First-principles data

DFT (PBEsol) predicts that a freestanding sheet of tin monoxide has an EA of 2.52 eV. DFT (PBEsol) gives a freestanding sheet of YInTe$_{2}$Cl$_{2}$ (remark: doubtful) an EA of 3.97 eV. DFT (PBEsol) predicts that a freestanding sheet of BiSb$_{3}$S$_{6}$ has an EA of 5.21 eV. r2SCAN meta-GGA predicts that a freestanding sheet of WSSe (+2% uniaxial strain along a shortest lattice vector) has an EA of 3.93 eV. HSE06@PBE gives a sheet of CaZnCl4 an EA of 3.45 eV. DFT (PBE) predicts that a freestanding sheet of Ge$_{2}$SSe (+1.5% biaxial strain in its plane) has an EA of 3.41 eV. DFT (PBE) predicts that a sheet of Hf3TiSe8 (+1% uniaxial strain in its plane, at right angles to a shortest lattice vector) has an EA of 5.23 eV. HSEsol gives a freestanding sheet of SnSSe an EA of 5.19 eV. HSE06@PBE gives a freestanding sheet of Ga$_{2}$TeSe (+1% uniaxial strain along a shortest lattice vector) (remark: doubtful) an EA of 4.18 eV. HSE06 hybrid DFT gives a freestanding sheet of InGaS$_{2}$ (on the lattice of InGaSe2) an EA of 4.79 eV. HSE06@PBE gives a freestanding sheet of indium monotelluride an EA of 3.48 eV. DFT-LDA predicts that a freestanding sheet of BiSbTe$_{3}$ (-1.5% uniaxial strain in its plane, at right angles to a shortest lattice vector) has an EA of 3.78 eV. DFT (PBE) predicts that a freestanding sheet of Zr$_{2}$SnPtSe$_{8}$ has an EA of 5.33 eV. WC gives a freestanding sheet of TiMo$_{2}$S$_{4}$Se$_{2}$ (on the lattice of TiSn2S4Se2) (remark: doubtful) an EA of 5.78 eV. PW91 gives a freestanding sheet of WMoSe$_{4}$ (+2% biaxial strain in its plane) an EA of 4.07 eV. r2SCAN meta-GGA gives a freestanding sheet of Al$_{2}$SeS an EA of 3.87 eV. r2SCAN meta-GGA predicts that a freestanding sheet of WMoTe$_{4}$ (+0.8% biaxial strain in its plane) (remark: doubtful: the k-points may have missed a band edge, or a crossing of bands) has an EA of 3.95 eV. DFT-LDA predicts that a sheet of Sn2Se3S has an EA of 5.52 eV. HSE03 predicts that a sheet of BiVTe3 (on the lattice of BiSbTe3) (remark: doubtful) has an EA of 4.71 eV. r2SCAN meta-GGA gives a freestanding sheet of lead iodide an EA of 3.77 eV. HSE06+D3(BJ) gives a sheet of Ge5SiP6 (+4.8% biaxial strain in its plane) an EA of 4.11 eV. r2SCAN meta-GGA predicts that a freestanding sheet of SnZnSe$_{2}$ (remark: doubtful) has an EA of 3.94 eV. SCAN predicts that a freestanding sheet of BiSbSe$_{2}$Te (-1% biaxial strain in its plane) has an EA of 4.75 eV. DFT (PBE) predicts that a freestanding sheet of Al$_{6}$Te$_{3}$SeS$_{2}$ (remark: doubtful) has an EA of 3.78 eV. DFT-LDA gives a freestanding sheet of Mo$_{3}$S$_{4}$Se$_{2}$ (-0.5% biaxial strain in its plane) (remark: doubtful) an EA of 4.41 eV. PBE0@PBE predicts that a freestanding sheet of gallium nitride has an EA of 2.25 eV. DFT-LDA gives a freestanding sheet of lead bromide an EA of 4.46 eV. DFT (PBE) predicts that a freestanding sheet of As$_{4}$P$_{3}$Br$_{3}$ (+2.4% uniaxial strain along a shortest lattice vector) (remark: doubtful) has an EA of 4.69 eV. DFT (PBEsol) gives a freestanding sheet of molybdenum diselenide (-2% biaxial strain in its plane) an EA of 3.77 eV. DFT (PBEsol) predicts that a freestanding sheet of ScSbTe$_{3}$ has an EA of 4.87 eV. HSE06@PBE predicts that a freestanding sheet of WMoS$_{4}$ (-0.75% uniaxial strain in its plane, at right angles to a shortest lattice vector) has an EA of 3.56 eV. HSE06@PBE predicts that a sheet of Sb4S3SeTe2 (-2.4% uniaxial strain in its plane, at right angles to a shortest lattice vector) (remark: doubtful) has an EA of 4.19 eV.